First-principles data

tetragonal SrPd2P4 (I4/mmm), (100)-oriented surface, 3.4-Å-thick slab / r2SCAN meta-GGA / computed energy gap 0.00 eV
monoclinic MgZrSi2O7 (C2), neutral V_Si center, 33-atom simulation cell, with respect to the elemental phases / r2SCAN meta-GGA / E_f 15.22 eV